Computed values

When delafossite CuAlO2 [R-3m] is calculated with r2SCAN, the lowest Γ-point phonon frequency excluding acoustic modes (imaginary reported as negative) is 155.0 cm⁻¹, the Tr(κL)/3 at 300 K is 66.27 W/mK, the κL (⊥ c, 300 K) is 59.53 W/mK, the c-axis κ_lat at 300 K is 79.76 W/mK and the Tr(κL)/3 at 300 K with zero isotopic mass variance is 67.23 W/mK. Measurements on it find a thermal conductivity of 3.5 W/(m K) (delafossite, 298 K) and a thermal conductivity of 3.5 W/(m K) (delafossite, 298 K, bulk material).

We ran HSE06+D3 on aluminum monosulfide (AlS) [P6₃/mmc, hexagonal] and found that its lowest Γ-point phonon frequency excluding acoustic modes (imaginary reported as negative) is 17.87 cm⁻¹.